scalar-relativistic r²SCAN run on isolated neutral N–Co atom pair, lowest electronic state found, spin-unrestricted (remark: spin-contaminated, so the true ground state's may differ) finished: net number of unpaired spins at a separation of 0.45 Å = 2
ωB97X-D3(BJ) run on gaseous Re(NMe2), name: (dimethylamido)rhenium finished: Hirshfeld charge on Re = 0.08 e, net charge on the dimethylamino ligand from Hirshfeld population analysis = -0.08 e, spin population (Hirshfeld) of the rhenium atom = 3.75, NMe2 Hirshfeld spin population = 0.25
binary-encounter-Bethe (BEB) theory on Hartree-Fock orbitals with an ωB97M-V threshold run on gaseous SiH2ClI, name: chloroiodosilane (remark: not checked against measurements) finished: Maxwellian EII rate coefficient at kT_e = 2 eV = 4.5e-16 m³/s, Maxwellian EII rate coefficient at kT_e = 3 eV = 3.5e-15 m³/s, Maxwellian EII rate coefficient at kT_e = 5 eV = 2.1e-14 m³/s, Maxwellian EII rate coefficient at kT_e = 10 eV = 9.8e-14 m³/s
harmonic transition-state theory on rev-vdW-DF2 run on the reaction MoF5* + SiCl3* → MoF4* + SiCl3F* on Si-terminated tetragonal MoSi2(112) (remark: this method missed its lab check on barriers; a lower path, on which other bonds change too, may exist; further bonds break past the saddle) finished: log10 of the forward rate coefficient in s⁻¹ per surface site at 200 °C, for unit coverages of the reactants = 3.7, log10 of the forward rate coefficient in s⁻¹ per surface site at 300 °C, for unit coverages of the reactants = 5.3, log10 of the forward rate coefficient in s⁻¹ per surface site at 400 °C, for unit coverages of the reactants = 6.4, log10 of the reverse rate constant in s⁻¹ at 300 °C, per site at unit coverages = 6.8
r²SCAN-D4//ωB97X-D3(BJ) run on the gas-phase ion-pair formation e⁻ + GeH3(NHMe) → GeH2(NHMe)⁺ + H⁻ + e⁻ (remark: not checked against measurements) finished: reaction threshold energy from thermochemistry at 0 K = 9.27 eV
r²SCAN + spin-orbit coupling + Boltzmann transport with a constant relaxation time run on tetragonal Bi2PdO4 (I4cm, no. 108), r2SCAN structure (remark: the same calculation in r2SCAN missed its lab check on Hall coefficients for a constant mean free path; it has a gap, or nearly one, in some functional, so may be no metal) finished: ordinary Hall coefficient for B ∥ a and ω_cτ ≪ 1 at 295 K (R_H < 0 for electrons) = 16.6 ×10⁻¹⁰ m³/C, weak-field ordinary Hall constant at 295 K for a c-axis field (positive if hole-like) = -55.1 ×10⁻¹⁰ m³/C, 295 K ordinary Hall coeff. (low field, avg. over directions, − for electrons, + for holes) = -7.29 ×10⁻¹⁰ m³/C
r²SCAN+rVV10 run on B_S point defect in suspended monolayer 2H-MoS2 (remark: a lower bound, as the guest's own compounds aren't counted; not checked against measurements) finished: defect formation energy in the neutral charge state, Mo-rich limit, α-B reference = 2.71 eV, defect formation energy in the neutral charge state, S-rich limit, α-B reference = 4.10 eV
LAK on r²SCAN geometries run on amorphous phase of In-Ga-Zn-O with 1:3:6 cation stoichiometry, O atom (bonded to 1 Ga and 3 Zn; 3.42 Å from the defect) at an O vacancy holding two H (charge 0; as two H on metals; the missing O was bonded to 1 Ga and 3 Zn; nearest metals Ga at 1.9 Å, Zn at 2.0 Å, Zn at 2.0 Å, Zn at 2.3 Å and Ga at 3.4 Å) (remark: such values missed their lab check; a learned potential made the glass) finished: nuclear quadrupole coupling constant C_Q of ¹⁷O = 2.24 MHz
r²SCAN molecular dynamics run on (0001)-oriented graphite, one impact of a neutral 5 eV Ar atom, incident at 60° from the normal, on a line that passes 1.80 Å from C at the top and 0.95 Å from C at the top, slab at 0 K, depths below the host's highest atom, negative above it (remark: the total energy wasn't well conserved; one trajectory, not a mean) finished: ΔPE at 1.3 fs = -0.03 eV, ΔPE at 15.6 fs = 0.00 eV, ΔPE at 28.6 fs = 0.16 eV, ΔPE at 41.6 fs = 0.52 eV, ΔPE at 54.6 fs = 0.85 eV, ΔPE at 57.2 fs = 0.89 eV
r²SCAN+rVV10 run on unsupported (110) nanosheet comprising 2 cationic layers of t-ZrO2 (P42/nmc), indexed on a 3.6 × 3.6 × 5.2 Å cell, in-plane lattice relaxed, with areas as cut, bare, held to its symmetry (remark: not checked against measurements) finished: relative energy of the parent bulk polymorph, referenced to bulk monoclinic P21/c = 60.9 meV per cation
PBEsol on HSE06 geometries run on amorphous HfO2 on amorphous In2O3, model's 4 O atoms bonded to two Hf and two In in the amorphous HfO2 in a stack (remark: atoms' shifts narrowly missed their lab check; one small model of the interface; includes this model's interface dipole) finished: average initial-state oxygen 1s core-level binding energy shift with respect to the mean line position within the amorphous In2O3 = 0.02 eV, min ΔE_B(O 1s, initial state) relative to the amorphous In2O3 interior mean = -0.10 eV, highest initial-state contribution to the oxygen 1s binding-energy shift relative to the mean line inside the a-In2O3 = 0.24 eV
ωB97X-D3(BJ) run on gaseous GeCl2(thf)⁺, doublet, cation of: dichloro(tetrahydrofuran)germanium finished: distance between the central Ge atom and a coordinating Cl atom = 2.106 angstrom, d(Ge–O) = 1.909 angstrom, Cl–Ge–Cl valence angle = 115 deg, smallest Cl–Ge–O bond angle = 101 deg, largest angle subtended at Ge by Cl and O = 102 deg
DFT-r2SCAN run on Σ5 (430)/(100)[001] asymmetric tilt boundary in an fcc Rh bicrystal (remark: not checked against measurements) finished: work of separation = 3.78 J m-2
harmonic transition-state theory on r²SCAN+rVV10//rev-vdW-DF2 run on the reaction CHNH2* → CHNH* + H* on Al-terminated Al3Ta(110) (remark: the same calculation in rev-vdW-DF2 missed its lab check on barriers) finished: lg(k_fwd/s⁻¹) at 200 °C = -1.5, lg(k_fwd/s⁻¹) at 300 °C = 1.1, lg(k_fwd/s⁻¹) at 400 °C = 2.9, log10 of the reverse rate constant in s⁻¹ at 300 °C, per site at unit coverages = 1.6
rev-vdW-DF2 run on SiBr3Cl(ads) on TiSi(210) (Si-term., b < c < a) (remark: this method missed its lab check on binding energies) finished: ΔG_ads (harmonic approximation, 200 °C, 10 Pa) = 0.55 eV, ΔG_ads (harmonic approximation, 300 °C, 10 Pa) = 0.81 eV, ΔG_ads (harmonic approximation, 400 °C, 10 Pa) = 1.06 eV
r²SCAN on HSE06 geometries run on α-alumina (R-3c, no. 167), W_i center, charge +1, spin 1/2, about Ci symmetry, nucleus: O with 4 Al at 1.87 to 2.14 Å and 1 W at 2.15 Å, 2.15 Å from the atom with the most spin, mean of 2 alike (remark: in a test radical the isotropic part was over 25% off the all-electron value) finished: ¹⁷O A_iso = -2.69 MHz, A_dip(¹⁷O) (A∥ = A_iso + 2A_dip) = -2.99 MHz
ωB97M-V//ωB97X-D3(BJ) run on gas-phase bond fission of ReOF2 yielding ReF2 + O (remark: not checked against measurements) finished: BDE(0 K) = 6.78 eV
r²SCAN + spin-orbit coupling run on tetragonal BaMg2Ge2 (I4/mmm, no. 139), r2SCAN structure finished: ballistic-limit conductance per cross-sectional area, current crossing the (001) plane = 0.119 ×10¹⁵ S/m², ballistic-limit conductance per cross-sectional area, current crossing the (100) plane = 0.112 ×10¹⁵ S/m², ballistic-limit conductance per cross-sectional area, current crossing the (110) plane = 0.118 ×10¹⁵ S/m², ballistic-limit conductance per cross-sectional area, current crossing the (101) plane = 0.115 ×10¹⁵ S/m², ballistic-limit conductance per cross-sectional area, current crossing the (111) plane = 0.119 ×10¹⁵ S/m²
B2GP-PLYP-D3(BJ)//ωB97X-D3(BJ) run on ion-pair dissociation of gaseous As(SH) into As⁺ and SH⁻ by electron impact (remark: not checked against measurements; an atom's spin-orbit lowering may be too small) finished: reaction threshold energy from thermochemistry at 0 K = 9.94 eV
r²SCAN+rVV10 run on single Zr atom on freestanding pristine monolayer 1T-PtSe2 (remark: not checked against measurements; a trap on the path costs more to leave; this method shows no barrier at that structure) finished: energy barrier for passing through the monolayer from the landing site = -0.01 eV
ωB97M-V/SMD//B3LYP-D4 run on first transition state in the aqueous oxidation of the Si-C bond of Si(OSiH3)3-CH3 (a cluster model of a low-k organosilicate) by HO2⁻, 3 further explicit waters, etchant at 1 mol/L, multistep oxidation; at this point: Si-O forms finished: WBI of the Si–C bond to the leaving group = 0.83, intrinsic atomic orbital partial charge on the central silicon atom = 1.79 e, partial charge on the leaving carbon from intrinsic atomic orbital analysis = -0.91 e, Wiberg bond index (WBI) for the incipient Si–O bond = 0.11
harmonic transition-state theory on r²SCAN+rVV10//rev-vdW-DF2 run on dissociation of adsorbed CH3C(CH)OH into CH3C(CH)O* and H* on Si-terminated CoSi2(111) (remark: the same calculation in rev-vdW-DF2 missed its lab check on barriers) finished: lg(k_fwd/s⁻¹) at 200 °C = 9.3, lg(k_fwd/s⁻¹) at 300 °C = 10.0, lg(k_fwd/s⁻¹) at 400 °C = 10.5, log10 of the reverse rate constant in s⁻¹ at 300 °C, per site at unit coverages = 1.6
DFT-r2SCAN run on amorphous phase of In-Ga-Zn-O with 2:1:1 cation stoichiometry, O atom (bonded to 3 In; 3.33 Å from the defect) at an O vacancy (charge +2; the missing O was bonded to 2 In and 1 Zn; nearest metals In at 2.5 Å, In at 2.5 Å, Zn at 2.6 Å, Ga at 2.7 Å and Ga at 3.4 Å) (remark: not checked against measurements; a learned potential made the glass; without the cell's charged background, about 0.2 eV higher per unit of positive charge; with the core hole its sign may differ) finished: initial-state oxygen 1s core-electron binding energy minus its mean value in the film without defects = -0.66 eV, initial-state O 1s core-level binding energy shift relative to the same atom in the defect-free structure = -0.06 eV
DFT-r2SCAN run on N-doped 4H-SiC (P6₃mc, 1.0×10²¹ cm⁻³, 2.08% of Si sites substituted), periodic array of neutral dopants, site beside 4 C (hexagonal), at the undoped r2SCAN lattice, site symmetry 3m (remark: not checked against measurements; another form is close in energy, and other methods may prefer it) finished: average N nearest-neighbor distance = 1.803 angstrom, minimum nearest-neighbor bond length d_min of N = 1.598 angstrom, longest N nearest-neighbor bond length = 2.419 angstrom, N offset from the regular lattice position = 0.34 angstrom, magnetic moment per impurity atom = 1 μ_B, average first-nearest-neighbor (1NN) distance at the host site prior to substitution = 1.888 angstrom